First-principles data

r2SCAN-D4//ωB97X-D3(BJ) gives the gas-phase dissociation i-C4H10 → tBu + H (parent molecule: isobutane) (remark: not checked against measurements) an energy required to break the bond at T = 0 K of 3.78 eV. r2SCAN meta-GGA gives missing O atom near the interface of amorphous Al<sub>2</sub>O<sub>3</sub> with amorphous InGa<sub>3</sub>Zn<sub>2</sub>O<sub>8</sub> (5.2 Å into the amorphous Al2O3 from interface 1, total charge +2, reaction: H in the O vacancy + H on a nearby anion → the vacancy + H2) (remark: one path at one site in one model; the H2 is bound to the site; the reactants have a lower arrangement; the products have a lower arrangement; not checked against measurements) an energy of reaction (final minus initial state) of 0.97 eV. transition-state theory on RPBE with r2SCAN+rVV10's prefactor gives a single Cu adatom at a B step (with a triangular microfacet), with In in every second site of its edge, of Cu(111) (remark: the same calculation in r2SCAN+rVV10 missed its lab check on barriers; the adatom is metastable, as it's lower once it enters or rearranges the surface; the added element's arrangement is assumed) a rate constant k(25 °C) per path for hops along the step's lower edge of 1.6e+07 s⁻¹, a rate constant k(100 °C) per path for hops along the step's lower edge of 1.8e+08 s⁻¹, a rate constant k(250 °C) per path for hops along the step's lower edge of 2.9e+09 s⁻¹ and a rate constant k(400 °C) per path for hops along the step's lower edge of 1.4e+10 s⁻¹. r2SCAN ΔSCF gives an O atom (neighbours Ga at 1.83 Å (which has 4 O), Ga at 1.86 Å (5 O), Zn at 2.11 Å (5 O); 3.39 Å from the defect) at an O vacancy (charge 0; the missing O was bonded to 2 In and 2 Zn; nearest metals In at 2.0 Å, In at 2.2 Å, Zn at 2.6 Å, Zn at 3.1 Å and In at 3.7 Å) in In-Ga-Zn oxide (amorphous, 2:1:2 metal atomic ratio) (remark: not checked against measurements; a learned potential made the glass; it may ionize in a larger cell) an oxygen 1s core-level binding energy minus its mean value in the film without defects of -0.13 eV. rev-vdW-DF2 gives an ordered monolayer of the phosphonic acid C8H19O3P (R-PO(OH)2 → RPO3H* + H*, R = octyl, H* on a surface anion) on clean anatase TiO<sub>2</sub>(101) surface (Γ = 2.58 molecules nm⁻², 1/cell) (remark: this kind of calculation missed its lab check) a d<sub>SAM</sub> (top uncoated-surface atom to top adsorbate atom, excl. H) of 6.8 Å. rev-vdW-DF2//r2SCAN+rVV10 predicts that adsorbed F<sub>2</sub> on an unsupported MoS<sub>2</sub> monolayer (coverage 0.72 per nm², reacted: split into 2 × F (on S), 1 F-F bond opened) (remark: not checked against measurements; other products may be lower) has a reactive chemisorption energy, gas-phase reference (negative = exothermic) of -1.80 eV. HSE06 hybrid DFT predicts that the N_O defect in a-In-Zn-O (In/Zn = 1/1) (former O site (originally Zn/Zn/In/Zn neighbors at 1.93/1.95/2.05/2.18 Å), E<sub>F</sub> at CB edge, vs. 1/2 N<sub>2</sub> and 1/2 O<sub>2</sub>) (remark: a learned potential made the glass; not checked against measurements, and a related check on crystals missed; a single hole may be bound too weakly; one site in one model) has a charged-state formation energy (q = 0) of 4.83 eV. LAK on r2SCAN geometries predicts that an O atom (bonded to 3 In; 3.50 Å from the defect) at interstitial H (charge +1; as a hydroxyl; nearest metals In at 2.7 Å, In at 2.7 Å, Ga at 2.9 Å, In at 3.6 Å and Ga at 4.0 Å) in amorphous InGaZnO<sub>4</sub> with a low mass density of 5.53 g cm⁻³ (remark: such values missed their lab check; a learned potential made the glass) has a NQCC C_Q for ¹⁷O of 4.98 MHz. ωB97M-V//ωB97X-D3(BJ) predicts that the gas-phase dissociation Co(CO)(NO)(NCMe)⁺ → Co(CO)(NO)⁺ + MeCN (NCMe: acetonitrile) (remark: not checked against measurements; spin-contaminated) has a ΔE<sub>diss</sub>(0 K) of 2.05 eV. RPBE//rev-vdW-DF2 predicts that the reaction Ir(EtCp)(chd)* → Ir(cyclo[CH2CHCHCHCHCH])(EtCp)* + H* on Ir(111) (chd: 1,3-cyclohexadiene) (remark: the reactant is unbound in this method, so this means little) has an intrinsic activation energy of the surface step, from the adsorbed reactant of 0.06 eV. ωB97M-V with measured sublimation enthalpies predicts that ruthenium deposition via RuO<sub>4</sub>(g) + 4 SiH<sub>4</sub>(g) → Ru(s) + 4 SiH<sub>3</sub>OH(g) (remark: this method missed its lab check) has a reaction enthalpy ΔH at T = 298 K of -12.55 eV. CCSD(T) with measured sublimation enthalpies predicts that the reaction Mo(PhMe)2(g) + 7 HCHO(g) → Mo(s) + 7 C2H2(g) + 7 CO(g) + 8 H2(g) has a reaction enthalpy ΔH at T = 298 K of 13.95 eV. r2SCAN+rVV10 gives a C atom (in C2H6Al; bonded to 3 H and Al) of reacted AlHMe2 (split into C2H6Al (on Rh) and H (on Rh)) on pristine Rh(111) (surface coverage 1.01 nm⁻²) (remark: other products may be lower) a C–H bond length of 1.09 Å, a C–Al bond length of 1.94 Å and a vertical distance above the highest heavy atom of the adsorbate-free surface of 3.8 Å. DD-r2SCAN gives an O vacancy in theta-aluminum oxide [C2/m] (lowest formation energy configuration for each q) (remark: not checked against measurements) a minimum principal component of the elastic dipole tensor for q = 0 (positive = expansive) of -6.1 eV, a median of the three elastic dipole tensor eigenvalues for the defect with charge 0 (positive when the crystal tends to expand) of -1.3 eV and a highest principal component of the elastic dipole tensor, P<sub>max</sub> (charge state 0, positive for expansion of the host) of -0.4 eV. rev-vdW-DF2 gives the reaction SiH3OCH(CH2N(CH3)2)(CH3)* → SiH2OCH(CH2N(CH3)2)(CH3)* + H* on Ni/Si-terminated NiSi(111) (remark: the saddle has no imaginary mode on a rigid slab; it probably has a faster way to split; DFT didn't follow the whole path) a d<sub>TS</sub>(Si-H), breaking bond of 1.73 Å, a net Bader charge on the adsorbate in the activated complex of 0.02 e and a zero-point energy contribution to the forward activation barrier of -0.09 eV. rev-vdW-DF2//r2SCAN+rVV10 predicts that the etch step (*Si)2(*SiH)SiF + HF(g) → (*Si)(*SiH)SiF2 + *SiH (HF breaking the Si-Si back bond; biaxially strained by -2%) on H/Si(100)-(2×1) with H-Si-Si-H dimers (computational cell spanning 1.14 nm² in the surface plane) (remark: r2SCAN+rVV10 missed its lab check on barriers) has a forward barrier from the adsorbed state of 1.52 eV, a transition-state energy relative to the separated reactants of 1.17 eV and a reverse barrier height of 1.84 eV.